Q: What does PBEsol+D3(BJ) give for the (100) surface of InGaAl3As5 [Imm2] (4.1 Å film)?
A: The CBM depth below vacuum is 3.6 eV.

Task: estimate the HSE06@PBE result for a (010)-oriented surface of BaSnS2 [P2_1/c, monoclinic] (6.2 Å thick layer).
Answer: CBM depth below vacuum 1.6 eV

Task: estimate the AM05 result for a freestanding sheet of LuTlPI (remark: doubtful).
Answer: CBM depth below vacuum 3.1 eV

Q: What does PW91 give for a (111)-oriented surface of calcium chloride [Fm-3m, cubic] (11.5 Å thick layer)?
A: The CBM depth below vacuum is 2.3 eV.

Task: estimate the r²SCAN+D3(BJ)-ATM result for a (001)-oriented surface of trirutile lithium hexafluorotitanate (4.5 Å thick layer).
Answer: CBM depth below vacuum 3.6 eV

Task: estimate the DFT (PBEsol) result for a (010)-oriented surface of Al2GeSiO7 [Cm, monoclinic] (11.8 Å thick layer).
Answer: CBM depth below vacuum 4.2 eV

Task: estimate the DFT (PBEsol) result for a (11-20)-oriented film of indium nitride (thickness of about 7 Å, with substitution of the outermost In by Sc).
Answer: CBM depth below vacuum 2.5 eV

Q: What does hybrid DFT (HSE06) give for a (100)-oriented surface of lanthanum copper oxyselenide [P4/nmm, tetragonal] (4.0 Å thick layer)?
A: The CBM depth below vacuum is 2.5 eV.

Task: estimate the HSE06+D3(BJ) result for a freestanding sheet of antimony triselenide [Pnma, orthorhombic] (2-layer slab).
Answer: CBM depth below vacuum 4.1 eV
Experimentally, Sb2Se3 (Pnma) has an electron affinity of 4.15 eV.

Q: What does DFT (PBE) give for a (110)-oriented surface of cubic diamond (carbon) (H-terminated 5.1 Å slab)?
A: The CBM depth below vacuum is 1.2 eV.

Q: What does DFT (PBEsol) give for a (110)-oriented surface of aluminum antimonide [F-43m, cubic] (8.7 Å thick layer)?
A: The CBM depth below vacuum is 4.2 eV.
Measurements on the (110) surface of AlSb (F-43m) find an electron affinity of 3.6 eV (single crystal, (110) face, 300 K).

Q: What does DFT (LDA) give for a sheet of SnGeS2 [Pmc21] (2 layers) (remark: doubtful)?
A: The CBM depth below vacuum is 3.5 eV.